We ran r²SCAN+U+rVV10 on TiCaNaCl6 (C2/c, No. 15) and found that its formation energy is -2.2 eV/atom.
We ran r²SCAN+rVV10 on C11H17ClO3Pd (P-1, No. 2) and found that its electron density of states mass is 7.2 m_e, its effective density of conduction states at 300 K is 4.9e+20 per cm³, its distance to the next conduction band is 0.04 eV, its hole mass is 6.5 m_e, its hole density of states mass is 11 m_e and its effective density of valence states at 300 K is 8.8e+20 per cm³.
We ran r²SCAN+U on SrV(PO4)2 (C2/m) and found that its bulk over shear modulus is 1.45, its longitudinal sound speed is 6.38 km/s, its transverse sound speed is 3.83 km/s, its mean sound speed is 4.23 km/s, its Debye temperature is 541 K and its minimum lattice thermal conductivity is 1.4 W/(m K).
We ran r²SCAN+rVV10 on Rb2NpSnSe4 (P2/m) and found that its energy above hull is 23 meV/atom, its cohesive energy is 3.94 eV/atom, its density is 5.56 g/cm³ and its formation energy with spin-orbit coupling is -1.324 eV/atom.
We ran r2SCAN on Sn3GaBa3 (C2/m, No. 12) and found that its resistivity times mean free path along worst axis is 206 ×10⁻¹⁶ Ω m².
When Al3Ag4MgSr2 (P-4m2, No. 115) is calculated with r2SCAN, the absorption of a small sphere in water (400 to 700 nm) is 33 μm²/μm³ and the absorption of a small sphere in water (700 to 1350 nm) is 4.0 μm²/μm³.
We ran r2SCAN on K2PbSe2O6 (R-3m, No. 166) and found that its nearest neighbours (Se–O) is 1.70 Å, its nearest neighbours (Pb–O) is 2.55 Å and its nearest neighbours (K–O) is 2.83 Å.
When Au9Pd2La3 (Immm, No. 71) is calculated with r2SCAN, the volume is 21 Å³/atom.